DFT results

Task: estimate the r2SCAN+rVV10 result for rhombohedral Sr3LuBi3 in R3c.
Answer: LTC in the direction of easiest heat flow at 300 K from the phonon Boltzmann equation at the r2SCAN level 1.25 W/mK

Q: What does r2SCAN, from the optical spectrum give for CaCu2 in P63/mmc?
A: The ωp,intra is 4.13 eV.

Q: What does r2SCAN+rVV10 give for orthorhombic CoTe3 (100) in Pnnm (non-spin-polarized)?
A: The specific surface energy is 0.56 J m⁻².

Q: What does DFT-HSE06 give for orthorhombic RaSrCu4O8 in Cmmm?
A: The magnetic moment per atom is 0.00 μ_B/atom.

Task: estimate the r2SCAN+U result for monoclinic Ba4SrFeTa2O12 in C2/m.
Answer: calculated bandgap energy 0.79 eV

Task: estimate the SCAN result for ScIr3H in Pm-3m.
Answer: cell volume per atom 12.2 Å^3/atom

Task: estimate the DFT-HSE06 result for monoclinic La2BeGeO6 in C2 (temperature: 300).
Answer: largest principal value of the lattice thermal conductivity tensor at 300 K (HSE06, phonon BTE) 15.90 W/mK, isotopically pure mean κL at 300 K (HSE06, BTE) 12.09 W/mK, four-phonon scattering fraction for heat-carrying phonons at 300 K (BTE, HSE06) 4.0 %, phonon mean free path at 50% cumulative lattice thermal conductivity at 300 K (BTE, HSE06) 23.1 nm, lattice thermal conductivity along the a axis at 300 K from the Boltzmann transport equation with HSE06 4.65 W/mK and κL along b at 300 K (BTE, HSE06) 15.46 W/mK

Q: What does DFT-HSE06 give for cubic Gd3YO6 in Ia-3?
A: The calculated bandgap energy is 5.28 eV.